Formula  Functional  Remark  Result
amorphous In12Se88  r2SCAN+rVV10  a learned potential made the glass  mass density (ρ) 4.558 g/cm^3; Young's modulus of elasticity 15.4 GPa; bond length averaged over all bonds 2.504 angstrom; formation energy -0.0825 eV atom⁻¹
amorphous Ga5Ge18Te77  r2SCAN with HSE06's shift  a learned potential made the glass; this method failed a lab check: Tauc gap, between like materials  calculated Tauc band gap 0.502 eV
amorphous Zr0.39Hf0.35Ti0.17La0.09O1.955  r2SCAN meta-GGA  a learned potential made the glass  static dielectric constant 22.5
amorphous Ga37Sn33Zn30 oxide  r2SCAN+rVV10  a learned potential made the glass  mass density (ρ) 5.964 g/cm^3; Young's modulus of elasticity 120 GPa; average cation CN 4.98; bond length averaged over all bonds 1.988 angstrom; formation energy -1.81 eV atom⁻¹
amorphous Si oxynitride with 36% N  r2SCAN meta-GGA  a learned potential made the glass  calculated band gap including tail states 3.28 eV
amorphous In0.39Sn0.39Zn0.22O1.585  r2SCAN with HSE06's shift  a learned potential made the glass  optical constant n at 633 nm 2.103
amorphous Al0.36Si0.35Sc0.29OxNy (N/(N+O) = 0.21)  r2SCAN meta-GGA  a learned potential made the glass  calculated band gap including tail states 3.20 eV
amorphous Ge28S17Se10Te45  r2SCAN+rVV10  a learned potential made the glass  mass density (ρ) 4.694 g/cm^3; Young's modulus of elasticity 20.1 GPa; mean coordination 2.59; bond length averaged over all bonds 2.521 angstrom; formation energy -0.0661 eV atom⁻¹